Simulation summary

formula  symmetry  system  method  lattice anharmonicity σ at room temperature (SCPH with an r²SCAN-corrected force field, zero-point effects omitted)
Ag2TaNbO6  P4/mmm  temperature: 300  self-consistent phonons (a learned potential corrected by r2SCAN, on DFT's structure as the potential relaxed it when warm)  0.53
tetragonal perovskite SnSrO3  -  temperature: 300  self-consistent phonons (a learned potential corrected by r2SCAN, on DFT's structure as the potential relaxed it when warm)  0.23